Simulation summary

MgZnSe2 (P-4m2, #115), Cl interstitial defect, an ordered alloy by HSE06 (remark: a lower state may be missing; a further charge may be stable; this method missed its lab check) => lowest stable charge state -1 e
Mg3CdTe4 (P-43m, #215), Bi at the Mg position, an ordered alloy by DD-RSH-CAM => lowest stable charge state -1 e
GaAl7N8 (Cm), interstitial Pd, an ordered alloy by HSE06 (remark: a lower state may be missing; this method missed its lab check) => lowest stable charge state -2 e
rhombohedral BaTiO3 (R3m, #160), Be at the Ba position by DD-RSH-CAM => lowest stable charge state 0.00 e
MgZn7Se8 (F-43m, #216), Bi at the Mg position, an ordered alloy by HSE06 (remark: a further charge may be stable) => lowest stable charge state 0.00 e
rutile MgF2, Au at the Mg position by DD-RSH-CAM (remark: a further charge may be stable; this method missed its lab check) => lowest stable charge state -3 e
cubic SrTiO3 (Pm-3m, #221), Mn interstitial defect by r²SCAN with HSE06 band edges (remark: a lower state may be missing; a further charge may be stable) => lowest stable charge state 1 e
Ge4Se3S (P-1), interstitial Pd, an ordered alloy by HSE06 (remark: a lower state may be missing; a further charge may be stable; this method missed its lab check) => lowest stable charge state 0.00 e
cristobalite-like GeSe2 (I-42d), interstitial B by HSE06 (remark: a lower state may be missing; a further charge may be stable; this method missed its lab check) => lowest stable charge state -3 e
cubic CdS (F-43m, #216), Rh at the Cd position by HSE06 => lowest stable charge state 0.00 e
Si2CN4 (Aea2), W on C's site by r²SCAN with HSE06 band edges (remark: a charge may not be stable; a further charge may be stable; the carriers may be the host's own) => lowest stable charge state -4 e